TiAg in P-6m2, 3 + 3 superlattice by PBEsol → ρ(300 K) 52.6 μΩ cm
CaZnAgSi2 in I-4m2 by r²SCAN → ρ(300 K) 9.9 μΩ cm
Al1 Ir2 Nb1 Sr1 in I4̄m2 by PBEsol → ρ(300 K) 57.0 μΩ cm
Mg2ScAg in P4mm by PBEsol → ρ(300 K) 15.9 μΩ cm